Simulation summary

[r²SCAN] intermetallic MgCuAu6 in P4/mmm, tetragonal: imaginary part of the dielectric constant due to interband transitions at 0.5 eV = 96, imaginary part of the dielectric constant due to interband transitions at 0.75 eV = 30, imaginary part of the dielectric constant due to interband transitions at 1 eV = 13, imaginary part of the dielectric constant due to interband transitions at 1.25 eV = 7.5, imaginary part of the dielectric constant due to interband transitions at 1.5 eV = 5.1, imaginary part of the dielectric constant due to interband transitions at 2 eV = 3.3
[r²SCAN] Sr2Ir2In3 in C2/m: imaginary part of the dielectric constant due to interband transitions at 0.5 eV = 57, imaginary part of the dielectric constant due to interband transitions at 0.75 eV = 39, imaginary part of the dielectric constant due to interband transitions at 1 eV = 31, imaginary part of the dielectric constant due to interband transitions at 1.25 eV = 28, imaginary part of the dielectric constant due to interband transitions at 1.5 eV = 20, imaginary part of the dielectric constant due to interband transitions at 2 eV = 11
[r2SCAN+rVV10] Ni2RhTe6 (nickel rhodium telluride) in P-31m, trigonal: imaginary part of the dielectric constant due to interband transitions at 3 eV = 9.2, imaginary part of the dielectric constant due to interband transitions at 5 eV = 5.3
[r²SCAN] intermetallic CaLa2Sn9 in P4/mmm, tetragonal: imaginary part of the dielectric constant due to interband transitions at 0.5 eV = 79, imaginary part of the dielectric constant due to interband transitions at 0.75 eV = 70, imaginary part of the dielectric constant due to interband transitions at 1 eV = 67, imaginary part of the dielectric constant due to interband transitions at 1.25 eV = 45, imaginary part of the dielectric constant due to interband transitions at 1.5 eV = 35, imaginary part of the dielectric constant due to interband transitions at 2 eV = 19
[r²SCAN] intermetallic La4Rh3Zn in Pmm2, orthorhombic: imaginary part of the dielectric constant due to interband transitions at 3 eV = 15, imaginary part of the dielectric constant due to interband transitions at 5 eV = 7.1
[r²SCAN] intermetallic Y3ThRu4 in R-3m, rhombohedral: imaginary part of the dielectric constant due to interband transitions at 3 eV = 14, imaginary part of the dielectric constant due to interband transitions at 5 eV = 11
[r²SCAN] intermetallic Ni2ZnGa2 in P-3m1, trigonal: imaginary part of the dielectric constant due to interband transitions at 3 eV = 15, imaginary part of the dielectric constant due to interband transitions at 5 eV = 10
[r²SCAN] intermetallic Y2AgZn2 in C2/m, monoclinic: imaginary part of the dielectric constant due to interband transitions at 0.5 eV = 106, imaginary part of the dielectric constant due to interband transitions at 0.75 eV = 67, imaginary part of the dielectric constant due to interband transitions at 1 eV = 46, imaginary part of the dielectric constant due to interband transitions at 1.25 eV = 32, imaginary part of the dielectric constant due to interband transitions at 1.5 eV = 21, imaginary part of the dielectric constant due to interband transitions at 2 eV = 11
[r²SCAN] ZrNb2Ge (zirconium niobium germanide) in Cmcm, orthorhombic: imaginary part of the dielectric constant due to interband transitions at 0.5 eV = 81, imaginary part of the dielectric constant due to interband transitions at 0.75 eV = 59, imaginary part of the dielectric constant due to interband transitions at 1 eV = 42, imaginary part of the dielectric constant due to interband transitions at 1.25 eV = 35, imaginary part of the dielectric constant due to interband transitions at 1.5 eV = 33, imaginary part of the dielectric constant due to interband transitions at 2 eV = 22
[r²SCAN] Pd3Ag2Se2 (palladium silver selenide) in C2/m, monoclinic: imaginary part of the dielectric constant due to interband transitions at 3 eV = 8.9, imaginary part of the dielectric constant due to interband transitions at 5 eV = 6.2
[r²SCAN] Ce2Rh6H (cerium rhodium hydride) in Fm-3m, cubic: imaginary part of the dielectric constant due to interband transitions at 0.5 eV = 21, imaginary part of the dielectric constant due to interband transitions at 0.75 eV = 39, imaginary part of the dielectric constant due to interband transitions at 1 eV = 36, imaginary part of the dielectric constant due to interband transitions at 1.25 eV = 33, imaginary part of the dielectric constant due to interband transitions at 1.5 eV = 41, imaginary part of the dielectric constant due to interband transitions at 2 eV = 16
[r²SCAN] intermetallic Ca8Ag2Bi in C2/m, monoclinic: imaginary part of the dielectric constant due to interband transitions at 3 eV = 5.0, imaginary part of the dielectric constant due to interband transitions at 5 eV = 2.7
[r²SCAN] intermetallic Cu2Au8In in C2/m, monoclinic: imaginary part of the dielectric constant due to interband transitions at 3 eV = 8.4, imaginary part of the dielectric constant due to interband transitions at 5 eV = 4.8
[r²SCAN] Pd4Pt3 in C2/m: imaginary part of the dielectric constant due to interband transitions at 0.5 eV = 190, imaginary part of the dielectric constant due to interband transitions at 0.75 eV = 89, imaginary part of the dielectric constant due to interband transitions at 1 eV = 59, imaginary part of the dielectric constant due to interband transitions at 1.25 eV = 41, imaginary part of the dielectric constant due to interband transitions at 1.5 eV = 33, imaginary part of the dielectric constant due to interband transitions at 2 eV = 21
[r²SCAN] intermetallic YRhIrIn in F-43m, cubic: imaginary part of the dielectric constant due to interband transitions at 0.5 eV = 90, imaginary part of the dielectric constant due to interband transitions at 0.75 eV = 66, imaginary part of the dielectric constant due to interband transitions at 1 eV = 51, imaginary part of the dielectric constant due to interband transitions at 1.25 eV = 36, imaginary part of the dielectric constant due to interband transitions at 1.5 eV = 21, imaginary part of the dielectric constant due to interband transitions at 2 eV = 13
[r2SCAN+rVV10] CsInH (cesium indium hydride) in R-3m, rhombohedral: imaginary part of the dielectric constant due to interband transitions at 0.5 eV = 9.6, imaginary part of the dielectric constant due to interband transitions at 0.75 eV = 7.1, imaginary part of the dielectric constant due to interband transitions at 1 eV = 12, imaginary part of the dielectric constant due to interband transitions at 1.25 eV = 9.9, imaginary part of the dielectric constant due to interband transitions at 1.5 eV = 8.1, imaginary part of the dielectric constant due to interband transitions at 2 eV = 7.0
[r²SCAN] As1 Ca1 Ni4 P2 in P4/mmm, tetragonal: imaginary part of the dielectric constant due to interband transitions at 3 eV = 10, imaginary part of the dielectric constant due to interband transitions at 5 eV = 7.5
[r2SCAN+rVV10] K2 S1 Te2 Tl2 in C2/m, monoclinic: imaginary part of the dielectric constant due to interband transitions at 3 eV = 5.6, imaginary part of the dielectric constant due to interband transitions at 5 eV = 7.7
[r²SCAN] CaLaCu10 in Pmmm: imaginary part of the dielectric constant due to interband transitions at 3 eV = 9.4, imaginary part of the dielectric constant due to interband transitions at 5 eV = 5.9
[r²SCAN] HoRu2SiC in Cmcm: imaginary part of the dielectric constant due to interband transitions at 3 eV = 16, imaginary part of the dielectric constant due to interband transitions at 5 eV = 8.4
[r²SCAN] Cu2Zn3Ga in C2/m: imaginary part of the dielectric constant due to interband transitions at 3 eV = 18, imaginary part of the dielectric constant due to interband transitions at 5 eV = 4.9
[r²SCAN] intermetallic LaIr2Ga5 in Immm, orthorhombic: imaginary part of the dielectric constant due to interband transitions at 3 eV = 12, imaginary part of the dielectric constant due to interband transitions at 5 eV = 8.5
[r²SCAN] C2 Sb1 Te1 Ti4 in P-6m2, hexagonal: imaginary part of the dielectric constant due to interband transitions at 0.5 eV = 59, imaginary part of the dielectric constant due to interband transitions at 0.75 eV = 40, imaginary part of the dielectric constant due to interband transitions at 1 eV = 38, imaginary part of the dielectric constant due to interband transitions at 1.25 eV = 33, imaginary part of the dielectric constant due to interband transitions at 1.5 eV = 21, imaginary part of the dielectric constant due to interband transitions at 2 eV = 15
[r²SCAN] intermetallic Sr2Mg3Rh2 in C2/m, monoclinic: imaginary part of the dielectric constant due to interband transitions at 0.5 eV = 77, imaginary part of the dielectric constant due to interband transitions at 0.75 eV = 43, imaginary part of the dielectric constant due to interband transitions at 1 eV = 25, imaginary part of the dielectric constant due to interband transitions at 1.25 eV = 20, imaginary part of the dielectric constant due to interband transitions at 1.5 eV = 16, imaginary part of the dielectric constant due to interband transitions at 2 eV = 12